DFT results

CeCu9Mg2 (P63/mmc) | DFT (r2SCAN) | formation energy -0.14 eV per atom
Ag2SnTe3 (Cmc21) | hybrid DFT (HSE06) | computed least direct gap 0.61 eV | computed band gap with spin-orbit coupling 0.37 eV | computed least direct gap with spin-orbit coupling 0.37 eV [expt.: Ag2SnTe3 (phase not stated): band gap = 0.08 eV (electrical)]
Cl6KNaTe (P312) | r2SCAN+rVV10 shifted to the HSE06 gap | onset of direct absorption at 1 per μm 3.87 eV | computed onset above band gap 0.05 eV | onset of direct absorption at 10 per μm 3.93 eV | direct absorption at 589 nm 0.00 per μm | efficiency of an ideal solar cell 0.5 μm thick by direct absorption 0.1 %
ReO3Cl (P21/c) | r2SCAN+rVV10 | mean electron effective mass 5.70 electron masses